{"formula": "AlN2Sc", "sg": "P3m1", "case": "(11-20) slab, 10.0 Å thick", "xc": "hybrid DFT (HSE06)", "calculated minimum direct energy gap [eV]": 3.216}